With DFT (PBEsol), we obtain for ZrO2 (Pca2₁) doped with Ti at 18.8% of the cation sublattice (stress-free, one quasi-random Zr26Ti6O64 cell) (remark: not checked against measurements) a lattice constant a of 5.238 Å, a b-axis length of 4.987 Å and a unit-cell dimension along the c axis of 5.027 Å.
With scalar-relativistic Hartree-Fock, we obtain for a two-atom system of uncharged Zn and Lu in free space (lowest electronic state found, relative to the separate atoms) (remark: not checked against measurements) an interaction energy at a separation of 1.4 Å of 29.24 eV, an interaction energy at a separation of 1.5 Å of 20.30 eV, an interaction energy at a separation of 1.6 Å of 14.41 eV, an interaction energy at a separation of 1.8 Å of 7.616 eV, an interaction energy at a separation of 2 Å of 4.145 eV and an interaction energy at a separation of 2.2 Å of 2.315 eV.
With RPBE//rev-vdW-DF2, we obtain for the elementary step Ir(CH2CHCH2)3* + * → Ir(CH2CHCH2)2* + CH2CHCH2* on Ir(111) (remark: only an estimate, as no saddle converged; the reactant is unbound in this method, so this means little) an activation energy from the adsorbed reactant of 0.98 eV.
With harmonic transition-state theory on rev-vdW-DF2, we obtain for the reaction N(CH3)2* + N2H4* → HN(CH3)2* + NH2NH* on Mo/N-terminated β-Mo2N(001) (remark: this method missed its lab check on barriers) a base-10 logarithm of the per-site reverse rate constant in s⁻¹ at 300 °C and unit coverages of 8.0.
With PBE0-D3(BJ)//ωB97X-D3(BJ), we obtain for the gas-phase dissociative electron attachment e⁻ + BMe2(NMe2) → BMe2 + NMe2⁻ (remark: not checked against measurements) a thermodynamic threshold energy at 0 K of 4.68 eV.
With HISS, we obtain for fluorine incorporated in place of oxygen in the amorphous Ga2O3 network (at an O site originally bonded to Ga at 1.81 Å, Ga at 1.87 Å, Ga at 1.92 Å) (remark: a learned potential made the glass; not checked against measurements; one site in one model) a reaction energy for filling the oxygen vacancy with ½F2 (charge state 0 → +1, Fermi level at the CBM, negative if favorable) of -3.65 eV and a reaction energy for filling the oxygen vacancy with ½F2 (charge state +2 → +1, Fermi level at the CBM, negative if favorable) of -5.36 eV.
With rev-vdW-DF2, we obtain for the reaction Mo((CH3)3CN)2Cl2* + Si(CH3)3* → Mo((CH3)3CN)2Cl* + SiCl(CH3)3* on Mo(110) (remark: this method puts whole depositions too far uphill) a reaction energy with each species adsorbed separately of 1.47 eV.
Calculations on the transition state of the gas-phase ligand exchange SiBr4 + SiH3N(CH3)2 → SiBr3N(CH3)2 + SiH3Br (singlet path) with ωB97X-D3(BJ) yield an interatomic distance R(Si-Br) of the incipient bond of 2.50 Å and a Mayer bond order (MBO) of the Si–Br bond being formed of 0.63.
With r²SCAN+rVV10, we obtain for a shorted capacitor of wurtzite Al0.67Sc0.33N (0001) on Ti-ended TiN(111) and under Ru(0001) (8 cation planes thick, ordered alloy with zigzag chains of the rarer cation, rock-salt TiN and hcp Ru strained to fit the film, abrupt single-domain model, polarized away from the top interface, at the interface that the polarization points toward) (remark: not checked against measurements; the bottom electrode is strained by up to 5.6%) a number of contacts from film Sc to electrode Ti, normalized by interface area of 25.3 per nm², a length of the shortest contact between scandium in the film and titanium in the electrode of 2.78 Å, an average Sc–Ti contact length (Sc in the film, Ti in the electrode) of 3.68 Å, a number of contacts from film Al to electrode Ti, normalized by interface area of 21.7 per nm², a length of the shortest contact between aluminum in the film and titanium in the electrode of 2.99 Å and an average Al–Ti contact length (Al in the film, Ti in the electrode) of 3.01 Å.
With ωB97M-V//ωB97X-D3(BJ), we obtain for the gas-phase dissociative electron attachment e⁻ + BMe(OMe)2 → B(OMe)2 + CH3⁻ (remark: not checked against measurements) a thermodynamic threshold energy at 0 K of 4.54 eV.
Calculations on a two-atom system of uncharged B and Ne in free space (lowest electronic state found, relative to the separate atoms) with scalar-relativistic CCSD(T) (remark: not checked against measurements) yield an interaction energy at a separation of 0.25 Å of 793.7 eV, an interaction energy at a separation of 0.3 Å of 556.4 eV, an interaction energy at a separation of 0.4 Å of 302.2 eV, an interaction energy at a separation of 0.45 Å of 221.4 eV, an interaction energy at a separation of 0.5 Å of 162.1 eV and an interaction energy at a separation of 0.6 Å of 87.82 eV.
With r²SCAN on r²SCAN+rVV10 geometries, we obtain for a Pbcn Hf0.5Zr0.5O2 (001) slab in vacuum (6 cation layers) (indexed on a 5.0 × 5.7 × 5.2 Å cell, Hf and Zr in alternate planes, with 2 H2O taken up on each face per 28 Å² cell) (remark: not checked against measurements) a total energy referenced to the bulk monoclinic (P21/c) crystal and isolated H2O molecules at T = 0 K of 36.0 meV per cation and a bulk energy of the parent phase with respect to monoclinic P21/c bulk of 107.5 meV per cation.
With CCSD(T)//ωB97X-D3(BJ), we obtain for the gas-phase dissociation SnH2Me → SnHMe + H (remark: not checked against measurements) a BDE at 0 K of 1.98 eV.
With ωB97M-V//ωB97X-D3(BJ), we obtain for the fragmentation pathway [AlCl(NCO)]⁺ → Al(NCO) + [Cl]⁺ (gas phase) (remark: not checked against measurements) a dissociation energy (T = 0 K) of 8.31 eV.
With r²SCAN+rVV10, we obtain for hydroxylated bixbyite In2O3(111), with 3.4 bridging OH per nm², after adsorbing 0.6 HCl per nm² (1.78 nm² cell) (remark: a rebuilt layer, which a real surface needn't reach) a q_In from Bader analysis before modification, averaged over surface In that will bond to 1 added Cl of 1.97 e, an average Bader charge on surface In atoms with 1 added Cl, after surface modification of 1.93 e, a pre-modification average In–O back-bond distance (bonds that remain unbroken) at surface In sites that bind 1 added Cl of 2.204 Å and a post-modification average In–O back-bond distance (unbroken bonds) at surface In sites with 1 added Cl of 2.188 Å.
Calculations on O segregated at the fcc Rh Σ5 (210)[001] symmetric tilt GB (interstitial, 1.24 solute atoms per nm²) with r2SCAN meta-GGA yield a nearest-neighbour O–Rh spacing (minimum) of 1.99 Å, a Bader charge q_B of the O impurity of -0.91 e and a normal expansion relative to the clean grain boundary of 0.05 Å.